Within DD-PBE0 on HSE06 geometries, a Cr dopant on a Hf site (Cr_Hf) in HZO (space group Pc, No. 7) (polar orthorhombic phase, Hf and Zr in alternate (001) planes, charge -2, spin 2, about C1 symmetry, nucleus: Zr with 7 O at 2.05 to 2.24 Å, 3.39 Å from the atom with the most spin) (remark: hardly checked against measurements for such a metal; the isotropic part lacks core polarization) is found to have an axial ⁹¹Zr hyperfine coupling b (A∥ = a + 2b) of -0.18 MHz. The Ga-N pair (Ga_Zr–N_O) in monoclinic zirconium dioxide (space group P2_1/c, No. 14) (charge -1, spin 1/2, on the O site with 3 Zr at a mean 2.09 Å, about C1 symmetry, nucleus: Zr with 6 O at 2.05 to 2.30 Å and 1 N at 2.21 Å, 2.21 Å from the atom with the most spin) was studied in PBEsol on HSE06 geometries (remark: this charge is never the stable one; the isotropic part lacks core polarization), where its axial ⁹¹Zr hyperfine coupling b (A∥ = a + 2b) equals 0.44 MHz.